First-principles data

Sr2RuAlO6 [Fm-3m, #225], La_Sr defect, substituted fraction x = 1/8
functional: PBEsol
remark: not the ground state
substitution energy: -2.27 eV

Sr2Cu4GeAs3 [C222, #21], Ca_Sr defect, substituted fraction x = 1/6
functional: r2SCAN
lattice constant a: 5.981 Å
lattice constant b: 5.980 Å
lattice constant c: 10.25 Å
mean distance from the doped site to its 16 nearest neighbours: 3.255 Å
change in volume per atom: -0.907 %

Mg2MnCl6, neutral Cl vacancy (next to 1 Mg and 2 Mn) in a sheet, 27-atom cell
functional: HSE06
ionization energy: 5.13 eV

Pd2AuZn [P4/mmm]
functional: PBEsol
volume: 14.7 Å³ per atom